Simulation summary

According to transition-state theory on HSE06//r2SCAN+rVV10 with r2SCAN+rVV10's prefactor, a single Ru adatom on monolayer WSe2 (remark: the same calculation in r2SCAN+rVV10 missed its lab check on barriers) has a rate per path of hopping in the easiest direction (25 °C) of 5.3 s⁻¹, a rate per path of hopping in the easiest direction (100 °C) of 1700 s⁻¹, a rate per path of hopping in the easiest direction (250 °C) of 1.2e+06 s⁻¹ and a rate per path of hopping in the easiest direction (400 °C) of 4.6e+07 s⁻¹.
According to CCSD(T)//ωB97X-D3(BJ), the gas-phase dissociative ionization e⁻ + GaFCl2 → GaFCl + Cl⁺ + 2 e⁻ (remark: not checked against measurements) has a thermochemical threshold energy at 0 K of 17.07 eV.
At the HSE06-D3(BJ)//r2SCAN+rVV10 level, MoO2Cl2 adsorbed on a full inhibitor layer of dichlorodimethylsilane (bound by SiMe2Cl2 + H* → SiC2H6Cl* + HCl; 2.6 per nm²), less one molecule per cell, on amorphous Si3N4 with 4.3×10¹⁴ cm⁻² NH2 and 4.3×10¹⁴ cm⁻² NH (simulation cell cross-section 1.16 nm²) (remark: not checked against measurements; one patch of a glass that a learned potential made; the slab has a lower form) shows a molecular adsorption energy (negative if bound) of -1.48 eV.
According to r2SCAN-D4//ωB97X-D3(BJ), the gas-phase electron-impact dissociative ionization e + IrCl(NH2) → IrCl⁺ + NH2 + 2e (remark: not checked against measurements; a ground state's spin is unsure) has a thermochemical threshold energy at 0 K of 12.63 eV.
At the HSE06 on r2SCAN geometries level, an O atom (neighbours Ga at 1.80 Å (which has 3 O), Ga at 1.91 Å (5 O), Zn at 1.95 Å (5 O); 2.93 Å from the defect) at an O vacancy holding one H (charge 0; as H on metal; the missing O was bonded to 3 Ga; nearest metals Ga at 1.9 Å, Ga at 1.9 Å, Ga at 2.0 Å, Ga at 3.6 Å and Zn at 3.7 Å) in amorphous Ga-Zn oxide (Ga:Zn = 5:1) (remark: not checked against measurements; a learned potential made the glass; this form is never the stable one in HSE06) shows an isotropic ¹⁷O hyperfine coupling of -45.7 MHz, a principal ¹⁷O hyperfine value (smallest in size) of -35.2 MHz, a principal ¹⁷O hyperfine value (middle in size) of -35.8 MHz and a principal ¹⁷O hyperfine value (largest in size) of -66.1 MHz.
At the a collision-limit estimate on ωB97M-V//PBE0-D3(BJ) level, the gas-phase reaction RhCp(CO)(PMe3) → RhCp(PMe3) + CO (remark: not checked against measurements; unsure, as CCSD(T) disagrees; a ground state's spin is unsure) shows a log10 of an upper bound on the high-pressure rate constant in s⁻¹ (200 °C) of -6.6, a log10 of an upper bound on the high-pressure rate constant in s⁻¹ (300 °C) of -2.2 and a log10 of an upper bound on the high-pressure rate constant in s⁻¹ (400 °C) of 0.9.
According to transition-state theory on r2SCAN-D4//PBE0-D3(BJ), the gas-phase reaction La(iPrCp)3 + HF → La(iPrCp)2F + iPrCpH (remark: not checked against measurements; the saddle lies below the separated products; the reactants first form a complex; the barrier from the reactants' complex may be much higher; at the collision or kT/h limit) has a log10 of the rate per molecule in s⁻¹ under 100 Pa of the co-reactant (200 °C) of 6.9.
At the binary-encounter-Bethe (BEB) theory on Hartree-Fock orbitals with an ωB97M-V threshold level, gaseous IrS (name: iridium monosulfide) (remark: not checked against measurements; Hartree-Fock's electronic state may differ from DFT's) shows a peak total electron-impact ionization cross section of 9.71 Å² and an electron energy at the peak of the ionization cross section of 63 eV.
According to r2SCAN+rVV10, rs-Al0.67Sc0.33N with 2.08 cation% Ca and 2.08 cation% Hf (no applied stress, one SQS realization with cell contents Al30Sc16HfCaN48) has an effective coordination number of Hf of 5.9, a mean bond length of Hf of 2.143 Å, an effective coordination number of N of 5.8 and a mean bond length of N of 2.108 Å.
According to CCSD(T)//ωB97X-D3(BJ), ZrCl2I⁺ formation from gas-phase ZrCl3I (e⁻ + ZrCl3I → ZrCl2I⁺ + Cl + 2e⁻) (remark: not checked against measurements) has a thermochemical threshold energy at 0 K of 12.58 eV.
At the ωB97M-V without VV10//ωB97X-D3(BJ) level, gaseous InH2(NiPr2) (name: (diisopropylamido)dihydridoindium) shows a dipole moment of 0.57 D.
According to ωB97M-V//ωB97X-D3(BJ), gaseous TiH2F (name: fluorodihydridotitanium) has a Ti 3d share of the extra electron's orbital in the relaxed anion of 78 %, a Ti 4s share of the extra electron's orbital in the relaxed anion of 18 % and a root-mean-square radius of the extra electron's orbital in the relaxed anion of 1.4 Å.
At the r2SCAN+rVV10 level, an inhibitor layer of trimethoxy(phenyl)silane (bound by SiPh(OMe)3 → SiC9H13O3* + ½ H2) on bare W(110) surface (simulation cell cross-section 1.48 nm²) (remark: this method missed its lab check on layers' densities and losses; a molecule has in effect broken) shows a reaction energy per added molecule (from 0.7 to 1.3 per nm²) of -3.03 eV and a reaction energy per added molecule (from 1.3 to 2 per nm²) of -1.21 eV.
At the PBEsol on HSE06 geometries level, a vacant silicon site neighboring the fluorine interstitial in 4H-silicon carbide (4H polytype, charge -2, spin 1/2, on the quasi-cubic site of Si, about Cs symmetry, nucleus: F with 1 C at 1.42 Å, part of the defect, 2.37 Å from the atom with the most spin) shows a net spin on the atom (in its Voronoi cell) of 0.044 electrons.
At the scalar-relativistic LDA level, an isolated Be⁰–Ca⁰ atom pair (lowest-lying state found, measured from the free-atom dissociation limit) (remark: not checked against measurements) shows an interaction energy (2.2 Å apart) of 0.668 eV, an interaction energy (2.4 Å apart) of 0.227 eV, an interaction energy (2.6 Å apart) of -0.068 eV and an interaction energy (2.8 Å apart) of -0.315 eV.
At the r2SCAN+rVV10 level, a (001)-oriented SrMoO3/P4mm-PbZr0.5Ti0.5O3/SrMoO3 heterostructure with MoO2-terminated electrodes under short-circuit boundary conditions (17 cation planes thick, ending in PbO, ordered alloy, cubic perovskite SrMoO3 strained to fit the film, abrupt single-domain model, planes counted from the interface that the polarization points away from) (remark: not checked against measurements) shows an out-of-plane polar cation-anion offset in cation plane 7 of 0.43 Å, an out-of-plane polar cation-anion offset in cation plane 8 of 0.32 Å, an out-of-plane polar cation-anion offset in cation plane 9 of 0.43 Å, an out-of-plane polar cation-anion offset in cation plane 10 of 0.32 Å, an out-of-plane polar cation-anion offset in cation plane 11 of 0.43 Å and an out-of-plane polar cation-anion offset in cation plane 12 of 0.32 Å.